Task: estimate the r²SCAN+D3(BJ)-ATM result for the tantalum vanadium oxide Ta$_{3}$VO$_{8}$ (I$\bar{4}$2m, No. 121).
Answer: calculated energy gap 0.0 eV

Task: estimate the SOGGA result for the lead tin sulfide Pb$_{2}$SnS$_{3}$ (Immm, No. 71) (started as Immm).
Answer: calculated energy gap 0.0 eV

Task: estimate the TPSS result for Y3Ta2N5O2 (I4/mmm) (at 15 GPa).
Answer: calculated energy gap 0.4 eV

Task: estimate the mBJ result for wolframite InTaO$_{4}$ (+2% biaxial strain in the (010) plane, other dimensions held).
Answer: calculated energy gap 5.0 eV